DFT results

Crystal & Symmetry & Case & Functional & Result & measured \\
\hline
tetragonal Ca-Mg-Hg-Ga compound Ca2MgHg4Ga3 & P-4m2 & on the lattice of Ca2MgAu4Ga3 & BLYP & mean density of states in a window of roughly ±0.2 eV centred on EF 0.401 states/eV per atom & - \\
monoclinic ordered Ba0.5Ca0.5Mn2P2 & Pm & - & PET-OMat-S (machine-learned potential) & atomic volume 18.1 Å^3/atom & - \\
triclinic In3AlScYTe6 & P1 & - & PET-OMat-S (machine-learned potential) & isotropic aggregate VS 1.501 km s⁻¹; θD^el 156.3 K & - \\
TiRh & P4/mmm & +2% biaxial strain in the (001) plane, other dimensions held & AM05 & theoretical bandgap 0.00 eV & unstrained TiRh (phase not stated): band gap 0 eV (a metal, no gap) \\
Fe2Pt3Pd7 & C2/m & +3.6% shear strain between [010] and [100] & hybrid DFT (HSE06) & theoretical bandgap 0.00 eV & - \\
rhombohedral BeZn6S7 (beryllium zinc sulfide) & R3m & - & DFT (PBEsol) & formation energy per atom -0.83 eV/atom & - \\
orthorhombic Nb-Mo-Cu-Al compound NbMoCu3Al3 & Pmm2 & +2.4% uniaxial strain along [001] & DFT (r2SCAN) & a-axis length 3.756 Å; lattice constant b 3.889 Å; unit-cell edge length c 7.852 Å; ρ 6.667 g/cm³; average distance from each atom to its closest neighbor 2.617 Å; d_min(Al–first shell) 2.526 Å & - \\
rhombohedral CsBrF6 (cesium hexafluorobromate) & R-3m & - & PET-MAD-S 1.6 (machine-learned potential) & formation energy per atom -1.64 eV/atom & - \\
Pb5STe2Se2 & Imm2 & +1.5% uniaxial strain along [010], other dimensions held & DFT (PBEsol) & total energy per atom referenced to zero strain 2.453 meV/atom; uniaxial normal stress (compression negative) 1.738 GPa & - \\
tetragonal Ti-Fe-Ga compound TiFeGa & I4mm & on the lattice of VFeGa & DFT (r2SCAN) & θD^el 473.7 K & - \\
orthorhombic ordered Hf0.75Ti0.25O2 & Cmmm & - & DFT (PBEsol) & formation energy per atom -3.32 eV/atom & - \\
rhombohedral ScSiO & R-3m & - & DFT (r2SCAN) & theoretical bandgap 0.34 eV & - \\